Crystal & Case & Functional & Result \\
\hline
gaseous AlF3(C2H4)⁻ & doublet, rearranged, anion of: (ethylene)trifluoroaluminium & ωB97X-D3(BJ) & shortest aluminum–fluorine distance 1.707 angstrom; shortest aluminum–carbon distance 2.017 angstrom \\
gaseous AlF3(thf)⁺ & doublet, in loosely held pieces, cation of: trifluoro(tetrahydrofuran)aluminium & ωB97X-D3(BJ) & shortest aluminum–fluorine distance 1.620 angstrom; r(Al-O) 3.917 angstrom \\